Simulation summary

V2Mo2O11 [R-3m], -0.5% uniaxial strain along [0001] by PBE+D3(BJ) (remark: doubtful) -> hole effective mass (harmonic mean over directions) 2.100 m_0